Task: estimate the ωB97M-V/SMD//B3LYP-D4 with no outer waters result for [Ce(C$_6$H$_8$N$_3$O$_2$)(H$_2$O)$_7$]²⁺(aq) (tricapped trigonal prismatic, doublet, ligand bound by 1 amine N and 1 carboxyl O, protonated at ring N; ligand, in any protonation state: L-histidinate).
Answer: Ce–O(carboxyl) Wiberg bond index 0.42, WBI of the Ce–N bond to the ligand's amino group 0.33, lowest Wiberg index between cerium and an aqua ligand 0.25 and WBI_max(Ce–OH₂) 0.33